With r2SCAN with HSE06 band edges, we obtain for a Ru-for-Ga substitution (Ru_{Ga}) in GaAl3P4 (P-43m) (atomically ordered alloy, each species in equilibrium with its pure elemental phase) (remark: not checked against measurements) a defect formation energy with E_F halfway between the VBM and CBM of 2.31 eV and a stable charge state q at midgap E_F of 0.00 e.
Calculations on a Nb-for-Ba substitution (Nb_{Ba}) in tetragonal BaTiO3 (chemical potentials referenced to the elemental phases) with r2SCAN with HSE06 band edges (remark: the perfect host is probably unstable at 0 K; not checked against measurements) yield a defect formation energy with E_F halfway between the VBM and CBM of 0.53 eV and a stable charge state q at midgap E_F of 3 e.
With hybrid DFT (HSE06), we obtain for a Be-for-Cd substitution (Be_{Cd}) in wurtzite CdS (chemical potentials referenced to the elemental phases) (remark: not checked against measurements) a defect formation energy with E_F halfway between the VBM and CBM of -0.41 eV, a stable charge state q at midgap E_F of 0.00 e and a defect formation energy of the 0 charge state for E_F at the valence band edge of -0.41 eV.
Calculations on Au on Al's site in In3AlAs4 (P-43m) (an ordered alloy, with the pure elements as reservoirs) with r2SCAN+rVV10 with HSE06 band edges (remark: a lower state may be missing; not checked against measurements) yield a defect formation energy with E_F halfway between the VBM and CBM of 2.79 eV and a stable charge state q at midgap E_F of 0.00 e.
With rev-vdW-DF2 with HSE06 band edges, we obtain for an Er-for-Al substitution (Er_{Al}) in GaAlSb2 (P-4m2) (atomically ordered alloy, each species in equilibrium with its pure elemental phase) (remark: the guest's 4f shell is frozen; not checked against measurements) a defect formation energy with E_F halfway between the VBM and CBM of 0.36 eV and a stable charge state q at midgap E_F of 0.00 e.
Calculations on an Y-for-Al substitution (Y_{Al}) in Al4Sb3As (P-43m) (atomically ordered alloy, each species in equilibrium with its pure elemental phase) with rev-vdW-DF2 with HSE06 band edges (remark: not checked against measurements) yield a defect formation energy with E_F halfway between the VBM and CBM of -0.02 eV and a stable charge state q at midgap E_F of 0.00 e.
Calculations on interstitial Mn in Si2CN4 (Aea2) (with the pure elements as reservoirs) with hybrid DFT (HSE06) (remark: a lower state may be missing; a hybrid suits this metal reservoir poorly; not checked against measurements) yield a defect formation energy with E_F halfway between the VBM and CBM of 1.46 eV, a stable charge state q at midgap E_F of 1 e, a defect formation energy of the +2 charge state for E_F at the valence band edge of -4.07 eV, a defect formation energy of the +1 charge state for E_F at the valence band edge of -1.43 eV, a defect formation energy of the 0 charge state for E_F at the valence band edge of 2.01 eV and a defect formation energy of the -1 charge state for E_F at the valence band edge of 5.76 eV.
With r2SCAN with HSE06 band edges, we obtain for Pb on Al's site in alpha-AlF3 (R-3c) (with the pure elements as reservoirs) (remark: not converged with the cell's size; not checked against measurements) a defect formation energy with E_F halfway between the VBM and CBM of 8.60 eV and a stable charge state q at midgap E_F of -1 e.
With r2SCAN with HSE06 band edges, we obtain for a Rh-for-Nb substitution (Rh_{Nb}) in rhombohedral LiNbO3 (R3c) (chemical potentials referenced to the elemental phases) (remark: not checked against measurements) a defect formation energy with E_F halfway between the VBM and CBM of 8.62 eV and a stable charge state q at midgap E_F of -1 e.
Calculations on S on Se's site in MgZn7Se8 (F-43m) (an ordered alloy, on the 16e site with 3 Zn + 1 Mg neighbours at a mean 2.47 Å, with the pure elements as reservoirs) with r2SCAN with HSE06 band edges (remark: not checked against measurements) yield a defect formation energy with E_F halfway between the VBM and CBM of -0.27 eV and a stable charge state q at midgap E_F of 0.00 e.
Calculations on a Fe-for-Mo substitution (Fe_{Mo}) in 2H-MoSe2 (chemical potentials referenced to the elemental phases) with rev-vdW-DF2 with HSE06 band edges (remark: not checked against measurements) yield a defect formation energy with E_F halfway between the VBM and CBM of 2.46 eV and a stable charge state q at midgap E_F of 0.00 e.
With r2SCAN with HSE06 band edges, we obtain for a Ta-for-Si substitution (Ta_{Si}) in HfSiO4 (I4_1/amd) (chemical potentials referenced to the elemental phases) (remark: not converged with the cell's size; not checked against measurements) a defect formation energy with E_F halfway between the VBM and CBM of 2.08 eV and a stable charge state q at midgap E_F of 1 e.
Calculations on interstitial Ar in MgZn3Se4 (P-43m) (an ordered alloy, with the pure elements as reservoirs) with hybrid DFT (HSE06) (remark: a lower state may be missing; not checked against measurements) yield a defect formation energy with E_F halfway between the VBM and CBM of 3.62 eV, a stable charge state q at midgap E_F of 0.00 e and a defect formation energy of the 0 charge state for E_F at the valence band edge of 3.62 eV.
Calculations on a P-for-S substitution (P_{S}) in Zn4SeS3 (P-43m) (atomically ordered alloy, each species in equilibrium with its pure elemental phase) with rev-vdW-DF2 with HSE06 band edges (remark: not checked against measurements) yield a defect formation energy with E_F halfway between the VBM and CBM of 1.82 eV and a stable charge state q at midgap E_F of -1 e.
With r2SCAN with HSE06 band edges, we obtain for Au on In's site in InAl3P4 (P-43m) (an ordered alloy, with the pure elements as reservoirs) (remark: not checked against measurements) a defect formation energy with E_F halfway between the VBM and CBM of 2.24 eV and a stable charge state q at midgap E_F of -1 e.
Calculations on a La-for-Ge substitution (La_{Ge}) in tetragonal GeO2 (chemical potentials referenced to the elemental phases) with rev-vdW-DF2 with HSE06 band edges (remark: not converged with the cell's size; not checked against measurements) yield a defect formation energy with E_F halfway between the VBM and CBM of 1.39 eV and a stable charge state q at midgap E_F of -1 e.